First-principles data

* Y2IrSi2 in C2/m, manganese on the iridium site (Mn_Ir), 1 of 6 replaced: r²SCAN (remark: doubtful: a missing or small moment may come from starting with too little spin, or none) ΔE_sub 2.04 eV
* YB6 in Pm-3m, gadolinium on the yttrium site (Gd_Y), 1 of 8 replaced: HSE ΔE_sub -0.10 eV
* perovskite YGaO3 in Pnma, Cd substituting for Y, 1 in 8: GGA-PBEsol ΔE_sub 8.29 eV
* Yb2CN2O2 in P-3m1, silicon on the carbon site (Si_C), 1 of 4 replaced: mBEEF (remark: doubtful: it includes the strain energy of another functional's geometry) ΔE_sub 2.04 eV
* TaW in P-1, molybdenum on the tantalum site (Mo_Ta) (site 3 of 4), 1 of 16 replaced: GGA-PBEsol ΔE_sub -0.38 eV
* CaY2Se4 in P2/m, phosphorus on the selenium site (P_Se) (5-fold site), 1 of 16 replaced: r²SCAN ΔE_sub 2.75 eV
* Y3ScO in R-3m, carbon on the oxygen site (C_O), 1 of 7 replaced: HSE ΔE_sub 4.94 eV
* β-ZrSi in Cmcm, hafnium on the zirconium site (Hf_Zr), 1 of 12 replaced: r²SCAN+SOC ΔE_sub 0.28 eV
* LiSc2RuO6 in P21/c, calcium on the scandium site (Ca_Sc), 1 of 8 replaced: PET-OMat-S (machine-learned potential) (remark: not the ground state) ΔE_sub 2.35 eV
* Ni13Cu3 in Amm2, cobalt on the nickel site (Co_Ni) (site 2 of 7), 1 of 26 replaced: BEEF-vdW (remark: doubtful: it includes the strain energy of another functional's geometry) ΔE_sub 0.05 eV
* alpha-PbO2-type SnO2 in Pbcn, Be substituting for Sn, 1 in 8: r²SCAN ΔE_sub 3.66 eV
* RhAl3 in P42/mnm, iridium on the rhodium site (Ir_Rh), 1 of 8 replaced: DFT-LDA (remark: doubtful: it includes the strain energy of another functional's geometry) ΔE_sub 0.07 eV
* Y3NbRu4 in P4/mmm, Ir substituting for Ru (8-fold site), 1 in 16: PET-OMat-S (machine-learned potential) ΔE_sub -1.16 eV
* LaCuO3 in R-3c, phosphorus on the copper site (P_Cu), 1 of 8 replaced: r²SCAN (remark: doubtful) ΔE_sub -5.83 eV
* orthorhombic MgGeN2 in Pna21, silicon on the nitrogen site (Si_N) (site 2 of 2), 1 of 16 replaced: HSE (remark: doubtful) ΔE_sub 5.16 eV
* BaLaAl2O6 in Fm-3m, potassium on the lanthanum site (K_La), 1 of 4 replaced: r²SCAN+D3(BJ)-ATM ΔE_sub 8.62 eV
* TiMoS2Se2 in P3m1, chlorine on the sulfur site (Cl_S) (next to 3 Ti), 1 of 8 replaced: rVV10 ΔE_sub -0.65 eV
* MgSiPAs in I212121, selenium on the arsenic site (Se_As), 1 of 10 replaced: GGA-PBEsol ΔE_sub 0.25 eV
* Y3Pt2Au3 in P31m, zirconium on the yttrium site (Zr_Y), 1 of 9 replaced: HSE ΔE_sub 0.75 eV
* SnPtO4 in P2/m, bismuth on the tin site (Bi_Sn), 1 of 4 replaced: SCAN+rVV10 (remark: doubtful: it includes the strain energy of another functional's geometry) ΔE_sub 3.28 eV
* AuBiOS in Cmme, silicon on the bismuth site (Si_Bi), 1 of 8 replaced: r²SCAN ΔE_sub -0.32 eV
* Ti3S in Cmcm, Cl substituting for S, 1 in 6: PET-OMat-S (machine-learned potential) ΔE_sub 2.18 eV
* double perovskite La2ZnTiO6, hafnium on the lanthanum site (Hf_La), 1 of 8 replaced: PET-OMat-S (machine-learned potential) ΔE_sub 0.94 eV
* LiCuGa2Se4 in I-42m, zinc on the gallium site (Zn_Ga), 1 of 10 replaced: HSE (remark: doubtful: it includes the strain energy of another functional's geometry) ΔE_sub 0.99 eV
* Ca4Hf4O11 in Pm, lanthanum on the hafnium site (La_Hf) (6-fold site), 1 of 8 replaced: SevenNet-0 (machine-learned potential) ΔE_sub -0.09 eV
* BaSrS2O8 in P-3m1, nitrogen on the oxygen site (N_O) (1-fold site), 1 of 24 replaced: HSE (remark: doubtful: it includes the strain energy of another functional's geometry) ΔE_sub 5.33 eV
* Sc3AlN2 in P63/mmc, C substituting for N, 1 in 16: vdW-DF2 (remark: doubtful: it includes the strain energy of another functional's geometry) ΔE_sub 2.40 eV
* HfZr2Pd in P4/mmm, nickel on the palladium site (Ni_Pd), 1 of 8 replaced: r²SCAN+rVV10 ΔE_sub 0.88 eV
* ordered Cd0.5Hg0.5S in Pmc21, antimony on the sulfur site (Sb_S) (site 2 of 2), 1 of 16 replaced: r²SCAN+SOC (remark: doubtful: it includes the strain energy of another functional's geometry) ΔE_sub 2.23 eV
* chalcopyrite ZnSiP2 in I-42d, bismuth on the silicon site (Bi_Si), 1 of 8 replaced: r²SCAN ΔE_sub 2.67 eV
* Y2GeMoO8 in I-4, Si substituting for Ge, 1 in 4: GGA-PBEsol ΔE_sub -3.03 eV
* ordered WS1.5Te0.5, tantalum on the tungsten site (Ta_W) (next to 5 S and 1 Te) in a sheet, 1 of 12 replaced: GGA-PBEsol (remark: doubtful: the cell isn't fully relaxed) ΔE_sub -0.53 eV